Calculations on Cd3ZnHg2Se6 [P1] with DFT-HSE06 yield a mass density of 6.297 g/cm^3, a mean nearest-neighbour (NN) spacing of 2.582 Å, an a-axis lattice constant of 7.439 Å, a cell parameter along the b axis of 7.448 Å, a c-axis length of 7.446 Å and a mean interatomic distance between zinc and its 4 nearest neighbouring atoms of 2.494 Å.